Relaxed structures from a DFT study of these cases:
- RuO4 adsorbed on a full inhibitor layer of 1-octanethiol (bound by OctSH → C8H17S* + ½ H2; 5.6 per nm²) on bare TiN(100)
- the reaction [C8H17S]* + RuO4 → [C8H17S]ORuO3* at a full inhibitor layer of 1-octanethiol (bound by OctSH → C8H17S* + ½ H2; 5.6 per nm²) on bare TiN(100)
- the reaction RuO4 → RuO3* + O* at a full inhibitor layer of 1-octanethiol (bound by OctSH → C8H17S* + ½ H2; 5.6 per nm²) on bare TiN(100)
- RuO4 adsorbed on a full inhibitor layer of 1-octanethiol (bound by OctSH → C8H17S* + ½ H2; 5.6 per nm²), less one molecule per cell, on bare TiN(100)
- the reaction RuO4 → RuO3* + O* at a full inhibitor layer of 1-octanethiol (bound by OctSH → C8H17S* + ½ H2; 5.6 per nm²), less one molecule per cell, on bare TiN(100)

They can include metastable forms and reference structures, such as a clean host or a free molecule. Learned potentials proposed many of the starting structures, and made any amorphous part.

A slab (C80H170N80O4RuS10Ti80), relaxed in r2SCAN+rVV10 with the first 80 atoms held:
425
Lattice="13.3585 0 0 0 13.3585 0 0 0 35" pbc="T T F"
N 0 0 6
N 6.679 0 6
Ti 4.676 0.668 6
Ti 11.355 0.668 6
N 2.672 1.336 6
N 9.351 1.336 6
Ti 0.668 2.004 6
Ti 7.347 2.004 6
N 5.343 2.672 6
N 12.023 2.672 6
Ti 3.34 3.34 6
Ti 10.019 3.34 6
N 1.336 4.008 6
N 8.015 4.008 6
Ti 6.011 4.676 6
Ti 12.691 4.676 6
N 4.008 5.343 6
N 10.687 5.343 6
Ti 2.004 6.011 6
Ti 8.683 6.011 6
N 0 6.679 6
N 6.679 6.679 6
Ti 4.676 7.347 6
Ti 11.355 7.347 6
N 2.672 8.015 6
N 9.351 8.015 6
Ti 0.668 8.683 6
Ti 7.347 8.683 6
N 5.343 9.351 6
N 12.023 9.351 6
Ti 3.34 10.019 6
Ti 10.019 10.019 6
N 1.336 10.687 6
N 8.015 10.687 6
Ti 6.011 11.355 6
Ti 12.691 11.355 6
N 4.008 12.023 6
N 10.687 12.023 6
Ti 2.004 12.691 6
Ti 8.683 12.691 6
Ti 0 0 8.112
Ti 6.679 0 8.112
N 4.676 0.668 8.112
N 11.355 0.668 8.112
Ti 2.672 1.336 8.112
Ti 9.351 1.336 8.112
N 0.668 2.004 8.112
N 7.347 2.004 8.112
Ti 5.343 2.672 8.112
Ti 12.023 2.672 8.112
N 3.34 3.34 8.112
N 10.019 3.34 8.112
Ti 1.336 4.008 8.112
Ti 8.015 4.008 8.112
N 6.011 4.676 8.112
N 12.691 4.676 8.112
Ti 4.008 5.343 8.112
Ti 10.687 5.343 8.112
N 2.004 6.011 8.112
N 8.683 6.011 8.112
Ti 0 6.679 8.112
Ti 6.679 6.679 8.112
N 4.676 7.347 8.112
N 11.355 7.347 8.112
Ti 2.672 8.015 8.112
Ti 9.351 8.015 8.112
N 0.668 8.683 8.112
N 7.347 8.683 8.112
Ti 5.343 9.351 8.112
Ti 12.023 9.351 8.112
N 3.34 10.019 8.112
N 10.019 10.019 8.112
Ti 1.336 10.687 8.112
Ti 8.015 10.687 8.112
N 6.011 11.355 8.112
N 12.691 11.355 8.112
Ti 4.008 12.023 8.112
Ti 10.687 12.023 8.112
N 2.004 12.691 8.112
N 8.683 12.691 8.112
Ti 11.355 0.636 10.247
Ti 4.656 0.66 10.237
Ti 0.646 2.004 10.236
Ti 7.368 1.996 10.229
Ti 3.347 3.348 10.22
Ti 10.015 3.32 10.235
Ti 6.003 4.666 10.239
Ti 12.698 4.696 10.231
Ti 1.987 6.022 10.241
Ti 8.706 6.02 10.224
Ti 4.696 7.359 10.229
Ti 11.349 7.383 10.246
N 9.349 8.021 10.237
Ti 0.637 8.696 10.25
Ti 7.366 8.694 10.243
N 12.014 9.349 10.219
Ti 3.328 10.007 10.239
N 8.019 10.682 10.241
Ti 12.64 11.332 10.23
Ti 6.036 11.36 10.23
N 10.678 12.021 10.231
Ti 2.004 12.697 10.222
N 6.681 0.005 10.278
N 2.661 1.346 10.273
N 9.359 1.315 10.269
N 5.348 2.659 10.263
N 12.015 2.672 10.283
N 1.336 4.006 10.268
N 8.015 4.01 10.272
N 10.695 5.337 10.27
N 4.002 5.358 10.269
N 6.691 6.675 10.276
N 13.347 6.697 10.268
N 2.667 8.013 10.276
N 5.346 9.361 10.277
Ti 10.025 10.025 10.253
N 1.324 10.693 10.268
N 4.011 12.012 10.271
Ti 8.704 12.66 10.257
N 13.356 13.35 10.262
N 3.397 3.37 12.24
N 8.754 6.019 12.235
N 10.015 10.027 12.2
N 12.643 11.331 12.203
N 6.061 11.396 12.246
N 2.051 12.71 12.246
N 4.603 0.627 12.293
N 11.411 0.641 12.293
N 0.6 1.976 12.303
N 7.412 2.022 12.258
N 9.964 3.299 12.3
N 5.933 4.633 12.282
N 12.746 4.708 12.252
N 1.931 5.994 12.294
N 11.331 7.342 12.272
N 4.749 7.38 12.256
N 0.671 8.742 12.299
N 7.323 8.667 12.323
N 3.261 9.981 12.295
Ti 1.33 10.703 12.335
N 8.669 12.661 12.306
Ti 0.014 0.008 12.39
Ti 6.649 0.032 12.376
Ti 9.391 1.292 12.399
Ti 2.654 1.36 12.374
Ti 5.348 2.652 12.372
Ti 12.015 2.71 12.388
Ti 1.343 4.007 12.379
Ti 8.008 4.005 12.381
Ti 10.703 5.305 12.384
Ti 4.004 5.37 12.373
Ti 6.701 6.653 12.383
Ti 13.334 6.758 12.405
Ti 2.699 7.993 12.39
Ti 5.331 9.382 12.383
Ti 4.011 12.001 12.39
Ti 9.382 8.001 12.567
Ti 8.012 10.695 12.624
Ti 11.932 9.498 12.932
Ti 10.734 11.933 12.88
O 11.285 10.708 14.19
O 9.486 8.264 14.284
O 8.239 10.571 14.366
S 6.204 1.489 14.497
S 2.255 2.945 14.508
S 11.604 4.278 14.52
S 7.571 5.412 14.459
S 3.602 6.849 14.5
S 4.878 10.836 14.503
S 10.25 0.464 14.62
S 13.097 7.995 14.629
S 0.907 12.43 14.565
H 4.236 0.239 15.151
H 5.568 4.231 15.151
H 1.638 5.653 15.245
H 2.899 9.598 15.168
H 0.294 1.822 15.363
H 9.645 3.183 15.411
C 6.302 4.878 15.647
H 8.4 12.63 15.584
C 4.937 0.906 15.665
C 2.356 6.333 15.715
Ru 9.064 9.483 15.74
C 3.599 10.276 15.669
H 12.311 11.597 15.707
C 1.027 2.519 15.783
C 10.38 3.888 15.811
H 11.098 7.335 15.826
C 9.046 0.082 15.931
H 4.375 1.789 15.976
H 0.495 3.443 16.022
H 9.857 4.823 16.031
H 5.786 5.792 15.952
H 1.813 7.24 15.991
H 3.035 11.165 15.96
C 13.147 12.234 15.996
H 8.421 0.969 16.059
C 12.164 7.341 16.063
H 12.488 6.307 16.207
H 12.747 13.229 16.213
H 7.4 3.253 16.529
H 6.083 12.661 16.526
H 4.7 8.667 16.567
H 3.421 4.734 16.678
S 8.099 7.749 16.671
H 2.12 0.959 16.772
H 11.544 2.385 16.808
C 6.932 4.19 16.849
O 10.128 10.156 16.843
C 5.585 0.22 16.859
C 2.996 5.707 16.94
H 12.346 9.264 16.948
C 4.245 9.613 16.88
C 1.706 1.943 17.018
H 0.862 10.652 16.962
H 10.458 12.253 17.012
C 11.059 3.335 17.056
H 7.733 4.829 17.237
H 5.065 10.249 17.233
C 0.505 11.659 17.205
C 9.758 13.061 17.219
H 6.366 0.874 17.261
H 2.558 2.58 17.287
H 3.831 6.338 17.269
C 12.481 8.227 17.261
H 11.857 4.021 17.368
H 1.393 12.257 17.445
H 0.182 8.113 17.519
H 10.35 0.549 17.58
H 5.129 3.26 17.597
H 3.807 12.593 17.596
H 2.423 8.767 17.68
H 1.157 4.941 17.773
H 9.271 2.477 17.899
H 8.072 11.891 17.85
H 13.27 1.212 17.961
C 5.928 3.918 17.965
C 3.257 9.393 18.023
C 4.59 13.266 17.971
C 2.002 5.57 18.085
H 6.193 7.633 18.073
C 0.772 1.839 18.218
C 10.089 3.136 18.216
H 5.439 4.858 18.248
C 7.163 8.124 18.186
H 10.574 8.166 18.241
H 12.042 11.027 18.154
H 4.079 0.832 18.264
H 1.577 6.557 18.307
H 6.988 9.197 18.277
H 2.814 10.357 18.298
C 8.774 12.611 18.292
H 0.362 2.83 18.447
C 12.941 11.594 18.418
H 9.619 4.095 18.468
C 11.622 8.005 18.502
H 8.168 0.106 18.621
H 12.592 12.604 18.669
H 11.06 5.934 18.847
H 7.063 2.359 18.929
H 5.729 11.705 18.927
H 4.274 7.773 19.014
H 3.037 4.007 19.139
H 12.767 6.254 19.103
H 8.38 6.606 19.104
H 9.989 11.073 19.146
H 1.834 0.27 19.235
H 11.28 1.631 19.189
C 6.567 3.3 19.201
C 11.765 6.674 19.247
H 11.881 8.808 19.201
C 5.252 12.655 19.199
C 2.63 5.004 19.348
C 3.894 8.771 19.259
C 7.901 7.551 19.393
H 0.552 9.941 19.38
C 1.454 1.273 19.458
C 10.755 2.556 19.457
H 4.771 9.365 19.546
C 9.449 11.961 19.491
H 6.066 13.313 19.528
H 7.365 3.963 19.562
H 3.492 5.625 19.628
C 0.237 10.96 19.636
H 2.338 1.882 19.696
H 8.713 8.228 19.678
H 11.531 3.247 19.81
H 1.157 11.504 19.887
H 10.205 12.641 19.905
H 4.776 2.386 19.973
H 3.465 11.793 20.042
H 8.998 1.582 20.219
H 0.808 4.305 20.247
H 6.156 6.641 20.248
H 2.073 8.072 20.177
H 7.696 10.909 20.16
C 5.581 3.043 20.332
H 13.015 0.618 20.433
C 4.295 12.438 20.362
C 1.672 4.922 20.527
C 2.956 8.665 20.454
H 3.84 0.039 20.634
C 9.779 2.259 20.587
H 5.097 3.987 20.612
C 6.982 7.287 20.576
H 11.766 10.379 20.601
C 8.468 11.565 20.585
C 0.546 1.207 20.68
H 1.27 5.92 20.745
C 11.517 6.882 20.741
H 2.578 9.662 20.707
H 0.179 2.212 20.92
H 9.26 3.183 20.876
H 10.602 7.475 20.869
H 6.519 8.224 20.909
C 12.689 10.91 20.859
H 7.936 12.459 20.936
H 12.329 7.51 21.136
H 12.377 11.926 21.13
H 6.708 1.479 21.292
H 10.529 5.045 21.276
H 5.383 10.854 21.335
H 12.276 4.979 21.418
H 8.207 5.718 21.38
H 4.003 7.057 21.437
H 9.607 9.946 21.43
H 10.941 0.716 21.533
C 6.22 2.423 21.567
H 2.711 3.348 21.554
C 11.406 5.625 21.59
C 4.958 11.833 21.592
C 7.699 6.624 21.741
C 3.613 8.052 21.684
H 1.565 12.949 21.662
C 10.432 1.645 21.817
C 2.319 4.347 21.779
H 0.319 9.235 21.765
C 9.118 10.869 21.773
C 1.219 0.601 21.905
H 7.022 3.08 21.928
H 5.81 12.458 21.886
H 4.489 8.653 21.962
H 2.122 1.176 22.148
H 3.191 4.956 22.05
H 8.491 7.288 22.108
C 13.333 10.233 22.059
H 11.217 2.316 22.189
H 9.92 11.502 22.172
H 4.415 1.539 22.323
H 0.877 10.786 22.351
H 5.962 5.616 22.511
H 7.327 9.915 22.479
H 3.143 11.092 22.463
H 8.671 0.665 22.558
H 1.792 7.372 22.594
C 5.23 2.173 22.696
H 0.502 3.66 22.675
C 4.012 11.684 22.775
C 9.442 1.347 22.935
C 6.774 6.253 22.891
C 2.681 7.947 22.883
C 8.135 10.535 22.886
H 12.767 13.34 22.874
H 4.764 3.123 22.981
C 1.373 4.257 22.968
H 11.519 9.534 22.957
H 3.62 12.67 23.045
C 0.316 0.538 23.13
C 11.3 5.947 23.076
H 2.317 8.946 23.144
H 8.915 2.27 23.204
H 0.986 5.256 23.204
H 10.452 6.625 23.232
H 7.657 11.461 23.227
H 6.291 7.158 23.28
C 12.404 10.104 23.258
H 13.339 1.549 23.389
H 12.191 6.509 23.382
H 12.041 11.099 23.544
H 7.991 4.64 23.615
H 6.309 0.56 23.667
H 10.261 4.139 23.67
H 9.237 8.884 23.767
H 5.067 10.059 23.755
C 5.86 1.524 23.92
H 12.008 4.061 23.886
H 3.729 6.321 23.868
H 10.579 13.16 23.948
H 2.397 2.645 23.989
C 11.139 4.719 23.962
C 7.492 5.531 24.021
C 4.653 11.042 23.997
C 3.33 7.311 24.103
C 8.772 9.826 24.073
H 1.293 12.229 24.113
C 10.087 0.751 24.178
C 2.016 3.645 24.204
H 0.038 8.426 24.208
H 6.651 2.154 24.334
C 0.979 13.251 24.339
H 8.293 6.17 24.412
H 5.471 11.655 24.382
H 4.163 7.919 24.465
C 13.054 9.433 24.46
H 9.553 10.442 24.527
H 1.869 0.446 24.648
H 10.845 1.423 24.588
H 2.857 4.25 24.552
H 5.123 1.353 24.709
H 5.793 4.453 24.772
H 8.034 9.597 24.845
H 0.565 9.997 24.808
H 3.928 10.909 24.804
H 2.619 7.2 24.924
H 9.348 0.56 24.959
H 1.304 3.561 25.028
H 11.019 4.994 25.012
C 6.58 5.108 25.164
H 0.299 13.21 25.193
H 12.356 9.347 25.296
H 6.068 5.99 25.566
H 7.873 3.525 25.889
C 7.339 4.398 26.276
H 8.082 5.06 26.725
H 6.672 4.056 27.07

A slab (C80H170N80O4RuS10Ti80), relaxed in r2SCAN+rVV10 with the first 80 atoms held:
425
Lattice="13.3585 0 0 0 13.3585 0 0 0 35" pbc="T T F"
N 0 0 6
N 6.679 0 6
Ti 4.676 0.668 6
Ti 11.355 0.668 6
N 2.672 1.336 6
N 9.351 1.336 6
Ti 0.668 2.004 6
Ti 7.347 2.004 6
N 5.343 2.672 6
N 12.023 2.672 6
Ti 3.34 3.34 6
Ti 10.019 3.34 6
N 1.336 4.008 6
N 8.015 4.008 6
Ti 6.011 4.676 6
Ti 12.691 4.676 6
N 4.008 5.343 6
N 10.687 5.343 6
Ti 2.004 6.011 6
Ti 8.683 6.011 6
N 0 6.679 6
N 6.679 6.679 6
Ti 4.676 7.347 6
Ti 11.355 7.347 6
N 2.672 8.015 6
N 9.351 8.015 6
Ti 0.668 8.683 6
Ti 7.347 8.683 6
N 5.343 9.351 6
N 12.023 9.351 6
Ti 3.34 10.019 6
Ti 10.019 10.019 6
N 1.336 10.687 6
N 8.015 10.687 6
Ti 6.011 11.355 6
Ti 12.691 11.355 6
N 4.008 12.023 6
N 10.687 12.023 6
Ti 2.004 12.691 6
Ti 8.683 12.691 6
Ti 0 0 8.112
Ti 6.679 0 8.112
N 4.676 0.668 8.112
N 11.355 0.668 8.112
Ti 2.672 1.336 8.112
Ti 9.351 1.336 8.112
N 0.668 2.004 8.112
N 7.347 2.004 8.112
Ti 5.343 2.672 8.112
Ti 12.023 2.672 8.112
N 3.34 3.34 8.112
N 10.019 3.34 8.112
Ti 1.336 4.008 8.112
Ti 8.015 4.008 8.112
N 6.011 4.676 8.112
N 12.691 4.676 8.112
Ti 4.008 5.343 8.112
Ti 10.687 5.343 8.112
N 2.004 6.011 8.112
N 8.683 6.011 8.112
Ti 0 6.679 8.112
Ti 6.679 6.679 8.112
N 4.676 7.347 8.112
N 11.355 7.347 8.112
Ti 2.672 8.015 8.112
Ti 9.351 8.015 8.112
N 0.668 8.683 8.112
N 7.347 8.683 8.112
Ti 5.343 9.351 8.112
Ti 12.023 9.351 8.112
N 3.34 10.019 8.112
N 10.019 10.019 8.112
Ti 1.336 10.687 8.112
Ti 8.015 10.687 8.112
N 6.011 11.355 8.112
N 12.691 11.355 8.112
Ti 4.008 12.023 8.112
Ti 10.687 12.023 8.112
N 2.004 12.691 8.112
N 8.683 12.691 8.112
Ti 4.668 0.663 10.239
Ti 11.369 0.703 10.214
N 9.35 1.339 10.235
Ti 0.627 2.008 10.246
Ti 7.353 2.028 10.21
N 12.014 2.675 10.243
Ti 3.347 3.342 10.22
Ti 10.042 3.35 10.232
Ti 5.994 4.674 10.24
Ti 8.71 6.014 10.233
Ti 11.352 7.335 10.236
Ti 4.683 7.352 10.22
Ti 0.674 8.687 10.217
Ti 7.332 8.679 10.235
Ti 3.321 10.012 10.237
Ti 10.032 10.003 10.208
Ti 12.694 11.343 10.218
Ti 6.023 11.36 10.219
N 10.685 12.031 10.247
Ti 2.013 12.701 10.218
Ti 8.663 12.684 10.224
N 6.675 0.013 10.268
N 2.658 1.346 10.278
N 5.344 2.666 10.265
N 1.33 3.999 10.274
N 8.017 4.024 10.278
Ti 12.673 4.646 10.252
N 10.694 5.342 10.268
N 3.996 5.353 10.273
Ti 1.978 6.002 10.25
N 6.686 6.67 10.268
N 13.35 6.675 10.291
N 2.672 8.002 10.266
N 9.345 8.02 10.267
N 12.028 9.341 10.257
N 5.335 9.361 10.268
N 1.333 10.694 10.272
N 8.022 10.679 10.263
N 4.01 12.015 10.264
N 0 13.35 10.267
N 7.388 2.054 12.236
N 3.396 3.363 12.225
N 4.735 7.376 12.242
N 0.722 8.699 12.239
N 10.081 10.041 12.243
Ti 10.685 12.024 12.248
N 2.062 12.72 12.239
N 4.601 0.633 12.293
N 11.354 0.642 12.287
Ti 9.322 1.37 12.317
N 0.594 1.96 12.298
N 10.009 3.341 12.341
N 5.941 4.64 12.299
N 12.728 4.666 12.302
N 1.93 5.971 12.313
N 8.753 6.049 12.26
N 11.314 7.356 12.277
N 7.281 8.653 12.294
N 3.271 9.984 12.298
N 12.637 11.322 12.279
N 6.08 11.388 12.251
N 8.666 12.655 12.309
Ti 6.662 0.017 12.365
Ti 2.67 1.363 12.376
Ti 5.361 2.648 12.393
Ti 1.324 3.994 12.388
Ti 7.992 4.057 12.387
Ti 3.991 5.365 12.376
Ti 6.689 6.669 12.377
Ti 13.333 6.712 12.392
Ti 2.682 8.001 12.38
Ti 9.351 8.05 12.37
Ti 12.044 9.341 12.399
Ti 5.333 9.38 12.372
Ti 1.319 10.715 12.388
Ti 8.031 10.666 12.37
Ti 4.018 12.003 12.373
Ti 0.017 13.334 12.37
Ti 10.708 5.336 12.488
Ti 11.992 2.591 12.796
O 9.189 1.092 14.232
S 6.19 1.465 14.516
O 11.874 2.21 14.5
S 2.339 3.011 14.514
S 7.557 5.521 14.496
S 3.593 6.936 14.504
S 8.903 9.525 14.514
S 4.917 10.87 14.501
S 0.946 12.294 14.509
S 12.986 8.545 14.564
S 11.598 5.233 14.727
S 10.043 0.022 14.986
H 4.224 0.207 15.192
H 5.619 4.23 15.162
H 6.916 8.324 15.19
H 2.95 9.673 15.249
H 1.629 5.801 15.355
H 12.51 10.967 15.4
H 8.195 12.022 15.505
H 0.505 1.907 15.605
C 4.926 0.885 15.691
C 6.305 4.918 15.668
H 11.034 7.725 15.701
C 7.636 8.972 15.702
C 3.668 10.355 15.72
C 2.365 6.496 15.773
C 13.11 11.793 15.786
C 1.225 2.662 15.912
H 4.365 1.771 15.991
H 9.733 4.39 15.979
H 5.723 5.789 15.98
H 1.836 7.419 16.022
C 11.853 8.386 15.985
H 7.094 9.865 16.021
H 3.123 11.26 15.998
H 12.472 12.649 15.98
H 0.672 3.587 16.108
C 8.84 12.668 16.109
Ru 11.018 1.624 16.161
C 10.569 5.05 16.218
H 11.417 9.372 16.168
H 8.284 0.178 16.463
H 7.55 3.375 16.508
H 10.144 6.016 16.495
H 8.744 7.342 16.528
H 4.773 8.762 16.644
H 6.05 12.642 16.584
H 3.459 4.925 16.747
O 9.511 2.124 16.847
C 6.992 4.253 16.849
C 5.582 0.221 16.899
C 8.271 8.26 16.887
C 4.329 9.72 16.935
H 1.009 10.481 16.932
H 9.978 11.003 16.864
H 2.307 1.158 16.969
C 3.056 5.912 16.999
H 13.015 6.896 16.989
C 1.99 2.191 17.143
H 11.826 3.512 17.078
C 0.474 11.424 17.077
C 12.59 7.878 17.215
C 9.527 11.928 17.239
H 6.386 0.873 17.264
O 12.117 0.887 17.279
H 2.905 2.782 17.272
H 7.732 4.949 17.262
H 3.917 6.542 17.257
H 9.068 8.886 17.301
H 5.155 10.362 17.264
H 1.234 12.189 17.284
C 11.381 4.481 17.373
H 0.08 8.537 17.429
H 5.296 3.132 17.58
H 12.257 5.104 17.573
H 6.503 7.246 17.603
H 10.335 12.545 17.641
H 3.795 12.667 17.71
H 2.533 8.886 17.796
C 6.026 3.861 17.958
H 1.247 5.236 17.954
C 7.276 7.922 17.992
H 7.741 10.97 17.988
C 4.611 13.32 18.047
C 3.368 9.528 18.103
H 12.078 10.642 18.063
H 0.154 1.858 18.188
C 2.14 5.818 18.213
H 10.803 7.202 18.213
H 4.14 0.907 18.332
H 5.446 4.739 18.264
H 6.752 8.833 18.301
C 12.9 11.334 18.282
C 1.144 2.261 18.408
H 9.595 3.834 18.353
C 11.693 7.795 18.447
H 2.925 10.495 18.365
C 8.537 11.631 18.354
H 12.444 12.316 18.441
H 1.781 6.82 18.474
C 10.542 4.305 18.63
H 8.048 12.568 18.642
H 0.994 3.307 18.694
H 11.324 8.797 18.695
H 7.317 2.401 18.884
H 8.461 6.374 18.906
H 10.301 5.293 19.036
H 5.719 11.742 19.024
H 4.435 7.941 19.095
C 6.742 3.29 19.175
H 3.149 4.176 19.171
C 7.942 7.291 19.209
H 1.936 0.458 19.254
H 11.416 2.464 19.31
C 4.04 8.935 19.335
H 9.7 10.086 19.301
C 5.279 12.714 19.278
C 2.825 5.192 19.423
H 12.716 6.181 19.438
H 0.665 9.88 19.401
H 7.483 4.022 19.522
C 1.72 1.484 19.579
H 3.743 5.753 19.646
H 8.719 7.97 19.585
H 4.912 9.549 19.597
C 0.249 10.882 19.552
C 9.198 11.022 19.577
H 6.118 13.355 19.578
C 11.204 3.462 19.711
C 12.385 7.2 19.668
H 1.11 11.539 19.742
H 2.684 1.912 19.887
H 13.299 7.768 19.885
H 9.986 11.697 19.93
H 5.046 2.236 19.984
H 12.176 3.894 19.986
H 6.2 6.279 19.97
H 3.477 11.935 20.162
C 5.799 2.96 20.323
C 6.97 6.972 20.337
H 2.226 8.263 20.279
H 7.422 10.085 20.346
H 1.008 4.641 20.436
H 13.196 0.964 20.46
C 3.12 8.841 20.545
C 4.332 12.556 20.46
H 9.355 2.923 20.649
H 5.241 3.864 20.596
H 6.439 7.886 20.624
H 11.796 10.299 20.552
H 3.912 0.176 20.711
C 1.951 5.152 20.669
H 10.548 6.69 20.668
C 8.211 10.761 20.702
C 0.778 1.436 20.772
H 2.76 9.843 20.804
C 12.704 10.87 20.78
C 10.322 3.346 20.947
C 11.503 7.173 20.909
H 1.67 6.174 20.951
H 7.709 11.701 20.958
H 12.369 11.894 20.997
H 0.514 2.458 21.07
H 11.255 8.201 21.199
H 7.034 1.49 21.305
H 10.107 4.352 21.331
H 8.165 5.455 21.293
H 4.108 7.194 21.514
H 5.362 10.957 21.48
C 6.502 2.418 21.559
H 2.888 3.438 21.57
C 7.636 6.376 21.57
H 11.111 1.491 21.702
H 9.363 9.24 21.697
C 4.976 11.958 21.705
H 1.607 13.027 21.668
H 12.379 5.423 21.801
C 3.777 8.209 21.764
H 0.327 9.248 21.783
H 7.274 3.13 21.873
C 2.611 4.46 21.854
H 8.403 7.068 21.939
C 1.355 0.693 21.967
H 4.689 8.767 22.016
C 8.851 10.177 21.951
C 0.006 10.271 22.014
H 5.85 12.561 21.985
C 10.909 2.505 22.07
H 3.554 4.969 22.095
C 12.135 6.452 22.092
H 0.923 10.826 22.247
H 2.305 1.162 22.255
H 5.863 5.415 22.306
H 13.093 6.927 22.342
H 9.629 10.861 22.311
H 4.745 1.5 22.383
H 11.883 2.917 22.364
H 3.124 11.33 22.581
C 5.551 2.162 22.722
C 6.649 6.077 22.692
H 1.941 7.638 22.716
H 7.057 9.26 22.69
H 0.781 3.93 22.842
H 12.841 0.185 22.877
C 4.019 11.884 22.887
H 9.025 2.039 22.979
H 5.068 3.104 23
H 6.145 7.005 22.98
C 2.868 8.159 22.985
H 11.533 9.723 22.989
C 1.73 4.417 23.096
H 10.279 5.983 23.063
C 7.849 9.92 23.067
H 3.673 12.893 23.13
C 0.427 0.655 23.172
C 12.463 10.243 23.242
C 9.998 2.435 23.289
C 11.246 6.426 23.328
H 2.568 9.177 23.254
H 7.356 10.862 23.326
H 1.469 5.439 23.391
H 0.173 1.68 23.461
H 12.175 11.268 23.506
H 11.034 7.455 23.639
H 6.737 0.622 23.691
H 9.812 3.453 23.651
H 7.78 4.502 23.661
C 6.229 1.558 23.943
C 7.29 5.444 23.917
H 3.798 6.452 23.948
H 4.963 10.229 23.927
H 2.634 2.666 24.001
H 10.722 0.557 24.101
H 8.939 8.345 24.077
C 4.611 11.243 24.133
H 1.276 12.251 24.111
H 12.059 4.618 24.208
C 3.502 7.476 24.188
H 0.015 8.528 24.206
C 2.377 3.694 24.268
C 8.477 9.308 24.309
C 10.548 1.586 24.426
H 6.981 2.237 24.353
H 8.049 6.102 24.35
C 13.107 9.562 24.443
C 1.011 13.279 24.37
C 11.856 5.655 24.491
H 4.4 8.007 24.516
H 5.462 11.818 24.506
H 3.3 4.191 24.579
H 1.919 0.411 24.73
H 5.508 1.342 24.735
H 6.55 5.235 24.693
H 9.257 9.958 24.716
H 0.665 10.074 24.748
H 11.499 1.979 24.791
H 12.803 6.1 24.806
H 3.873 11.184 24.936
H 2.813 7.436 25.034
H 1.711 3.658 25.134
H 7.737 9.141 25.095
H 0.302 13.242 25.2
H 9.855 1.555 25.27
H 12.434 9.544 25.303
H 11.19 5.64 25.356
